{"formula": "a-HfO2 (6.7 OH/nm²)", "case": "reaction O-H* + HfCl4 → O-HfCl3* + HCl at a full inhibitor layer of trimethoxy(propyl)silane (bound by Si(nPr)(OMe)3 + H* → SiC5H13O2* + CH4O; 2.5 per nm²), less one molecule per cell,, 10 Pa gas pressure, 1.19 nm² cell", "xc": "transition-state theory on optB88-vdW//r2SCAN+rVV10", "remark": "not checked against measurements; one patch of a glass that a learned potential made; with estimated vibrations", "Arrhenius parameter Ea for the rate constant from the adsorbed state at 250 °C [eV]": 0.77, "common logarithm of the forward reaction rate coefficient (per second, from the adsorbed state) at 250 °C": 5.7, "decadic logarithm of the reverse reaction rate constant, k in s⁻¹, at 250 °C": 7.0, "Arrhenius desorption energy E_des of the gaseous product, T = 250 °C [eV]": 0.38, "log10 of the first-order rate constant for desorption of the gaseous product in s⁻¹ at 250 °C": 10.5, "log10 of the reactive sticking probability at 250 °C": 0.0}
{"formula": "adsorbed CH3CHCHC on Co(0001)", "xc": "optB88-vdW//rev-vdW-DF2", "remark": "the same calculation in rev-vdW-DF2 missed its lab check", "formation energy referenced to gas-phase CH4 and H2 [eV]": 3.59}
{"formula": "the gas-phase silylation Rh(CH2CHCH2)(CO)2 + Si2H6 → Rh(SiH3)(CO)2 + SiH3CH2CHCH2", "xc": "ωB97M-V//ωB97X-D3(BJ)", "Eckart tunnelling correction κ for the highest-energy TS at 100 °C": 1, "Eckart tunnelling correction κ for the highest-energy TS at 200 °C": 1, "Eckart tunnelling correction κ for the highest-energy TS at 300 °C": 1, "Eckart tunnelling correction κ for the highest-energy TS at 400 °C": 1}
{"formula": "D022 HfGa3", "sg": "I4/mmm", "case": "r2SCAN structure", "xc": "r2SCAN+SOC", "G/A (ballistic) across (001) [×10¹⁵ S/m²]": 0.462, "G/A (ballistic) across (100) [×10¹⁵ S/m²]": 0.522, "G/A (ballistic) across (110) [×10¹⁵ S/m²]": 0.476, "G/A (ballistic) across (101) [×10¹⁵ S/m²]": 0.521, "G/A (ballistic) across (111) [×10¹⁵ S/m²]": 0.480}